- silicon (Si) (Fd-3m, No. 227), substitutional N solute on the Si site at a coherent (111) twin boundary, q = 0, including its carrier, as in heavily doped material: r²SCAN (remark: not checked against measurements) segregation energy at the site closest to the fault plane (negative = bound) 0.015 eV, segregation energy at the lowest-energy site near the fault (negative = bound) -0.069 eV
- Ag (Fm-3m), La on Ag's site at the coherent twin boundary on (111): RPBE on rescaled r²SCAN geometries (VASP) (remark: not checked against measurements) segregation energy at the site closest to the fault plane (negative = bound) -0.023 eV, segregation energy to the near-fault site favored by r2SCAN, though not by this method, with negative values indicating binding -0.015 eV
- gold (Au) (Fm-3m, No. 225), V_Au at the coherent (111) twin interface: PBEsol on rescaled r²SCAN geometries (VASP) (remark: not checked against measurements) segregation energy at the site closest to the fault plane (negative = bound) 0.047 eV, segregation energy at the lowest-energy site near the fault (negative = bound) 0.026 eV
- hafnium nitride (HfN) (Fm-3m, No. 225), Ti dopant at an Hf lattice site, cation-plane coherent TB on (111),: PBEsol on r²SCAN geometries (remark: not checked against measurements; the reference site may not be converged) segregation energy at the site closest to the fault plane (negative = bound) 0.242 eV, segregation energy at the lowest-energy site near the fault (negative = bound) 0.095 eV
- Hf (P63/mmc), Cr on Hf's site at the I2 stacking fault on (0001): RPBE on r²SCAN geometries (remark: not checked against measurements) segregation energy at the site closest to the fault plane (negative = bound) -0.038 eV, segregation energy at the lowest-energy site near the fault (negative = bound) -0.097 eV
- aluminum antimonide (AlSb) (F-43m, No. 216), interstitial sodium at an intrinsic stacking fault on the (111) plane, charge state +1: PBEsol on rescaled r²SCAN geometries (VASP) (remark: not checked against measurements; uncertain by about 0.005 eV from the potential step across the fault) minimum segregation energy over sites in the planar fault, for the side of the polar fault on which the defect has the lower energy, negative if bound to the fault -0.298 eV
- Pd-substituted IrSi(011) (Si-terminated, one Si → Pd, site depth 1.5 Å), c > a > b cell setting: rev-vdW-DF2 (remark: this method missed its lab check on pure metals; a whole plane shifted sideways, so it may depend on the slab's size; reference state: a whole plane shifted sideways, so it may depend on the slab's size) energy of segregation from the corresponding site 4.5 Å deep to this site (negative if favorable) -0.40 eV
- sulfur replacing one tantalum atom 0.6 Å below the nitrogen-terminated (10-11) face of ε-phase TaN, S moves off-site on relaxation: RPBE on rescaled rev-vdW-DF2 geometries (remark: the same calculation in rev-vdW-DF2 missed its lab check on pure metals; metastable, as the impurity lies over 1 eV lower away from the site; reference state: metastable, as a structure with a displaced host atom lies over 1 eV lower) energy of segregation from the corresponding site 3.7 Å deep to this site (negative if favorable) -6.22 eV
- Zr_Si in ScSi(010) (Sc-terminated, site depth 2.1 Å), in the c < a < b setting, Zr leaves the lattice site during relaxation: rev-vdW-DF2 (remark: this method missed its lab check on pure metals; a host atom moved far off its site; reference state: run without spin, though it may be magnetic) energy of segregation from the corresponding site 5.4 Å deep to this site (negative if favorable) -0.65 eV
- platinum (Pt) (Fm-3m, No. 225), Ge_Pt at the (111) intrinsic stacking fault: r²SCAN (remark: not checked against measurements) segregation energy at the site closest to the fault plane (negative = bound) -0.052 eV
- silicon carbide (SiC) (P6_3mc, No. 186), S occupying the C lattice site at a (4,4)-type quadruple Shockley fault lying in the (0001) plane, 4H stacking, Zhdanov indices ordered towards the Si face, total charge 0 e: PBEsol on rescaled r²SCAN geometries (VASP) (remark: not checked against measurements; the charge may not stay on the guest; a lower structure may be missing) stacking-fault segregation energy (site closest to the fault plane, bulk h-site reference, negative if favorable) -0.678 eV, segregation energy at the most stable site near the fault (relative to the bulk hexagonal site, negative if bound) -0.906 eV